Computed values

Calculations on V₂RhPd (space group P4/mmm) with r²SCAN yield a reflectance trough wavelength of 510 nm and a reflectance at the dip of 59 %.
Calculations on Y2Rh3Al (space group R-3m) with r²SCAN yield a reflectance trough wavelength of 610 nm and a reflectance at the dip of 55 %.
Calculations on Ta₂FeCoRh₂Zn₂ (space group P4̄m2) with r²SCAN yield a reflectance trough wavelength of 720 nm and a reflectance at the dip of 49 %.
With r²SCAN, we obtain for Os (space group P63/mmc) a reflectance trough wavelength of 580 nm and a reflectance at the dip of 47 %.